Calculated properties

DFT-PBE gives a neutral Sc-on-Y antisite defect (site 3 of 4) in Y9Sc2InN12 in C2/m, #12 (24 atoms per supercell) a mean outward shift of the defect site's first shell of neighbours of -0.060 Å and a largest shift of a host atom of 0.062 Å. DFT-PBEsol gives a (111)-oriented slab of La2MnGa6 (thickness ≈ 10 Å, indices referred to the ordered cell, Al substituted for the outermost Ga) a density of states within about 0.2 eV of the Fermi level of 0.602 states/eV per atom, a spin polarisation near the Fermi level of 3.67 % and a largest spin moment on one atom of 2.303 μB. r²SCAN+rVV10 gives RuC2 in Pmmn, #59 a density of states within about 0.2 eV of the Fermi level of 0.613 states/eV per atom. DFT-r2SCAN gives an ultrathin sheet of CdPb2Br6 (remark: doubtful: the cell and its end members may not have kept one structure) an energy of mixing from PbBr2 and CdBr2 as such sheets of 6.336 meV/atom.